DFT results

Q: What does r²SCAN give for cubic RhNi7 [Fm-3m]?
A: The formation energy per atom is 0.02 eV per atom.

Task: estimate the DFT-LDA result for Y3MnAl3SiGe [P-6] (no spin) (remark: doubtful: it includes the strain energy of another functional's geometry).
Answer: energy relative to the FM-initialized state 88.66 meV per Mn atom

Task: estimate the GGA-PBEsol result for tetragonal Ru4IrRhSi2 [P-4m2] (fixed Fe4IrRhSi2 cell).
Answer: mean nearest-neighbour (NN) spacing 2.478 Å and average nearest-neighbor distance at the 8-coordinate Ru site 2.485 Å

Q: What does SevenNet-0 (machine-learned potential) give for monoclinic Zn2Ti2SnO8 [C2/m]?
A: The B0 is 125 GPa.

Task: estimate the vdW-DF-C09 result for orthorhombic Lu8AsPS4 [Amm2].
Answer: electronic DOS in a window of about ±0.4 eV centered on the Fermi energy 0.510 states/eV per atom

Q: What does evGW@r2SCAN give for trigonal ZrS2O6 [P-3m1]?
A: The calculated lowest direct bandgap is 7.133 eV.

Task: estimate the GGA-PBEsol result for monoclinic ordered RbTe0.75Se0.25 [Pm] (remark: doubtful).
Answer: average electron effective mass 0.68 m0

Task: estimate the GW (G0W0 from PBE) result for cubic C12O12Ru4S4 [I-43m] (external pressure of 4.5 GPa).
Answer: calculated E_gap 4.04 eV

Q: What does TPSSh give for trigonal tellurium [P3_121] (+2.4% [0001] uniaxial strain, lateral dimensions fixed)?
A: The strain energy per atom is 4.091 meV atom⁻¹ and the axial stress under uniaxial loading (tensile positive) is 1.603 GPa.

Q: What does OFR2 give for tetragonal ZrAgSn [I4/mmm]?
A: The electronic DOS in a window of about ±0.2 eV centered on the Fermi energy is 0.320 states/eV per atom.

Q: What does r²SCAN give for tetragonal Hf5Mn4Cu [P4/mmm] (uniaxial strain ε = -1.2% along [110])?
A: The electronic DOS in a window of about ±0.2 eV centered on the Fermi energy is 0.866 states/eV per atom, the spin polarization near the Fermi level is -46.39 % and the maximum local spin moment is 1.413 μB.

Q: What does GFN1-xTB (tight binding) give for rhombohedral Mo15Sn2Se19 [R-3c] (biaxial ε∥ = -3%, (0001) plane)?
A: The mean atomic volume is 21.8 Å^3/atom.